Within DFT (PBE), Sb2O5 (I4/mmm) is found to have a D(E) averaged from about 0.2 eV below to about 0.2 eV above E$_{F}$ of 0.186 states/eV per atom.

BInSb$_{2}$ (Cm) was studied in MACE-MPA-0 (machine-learned potential), where its average volume per atom equals 22.6 Å³ per atom.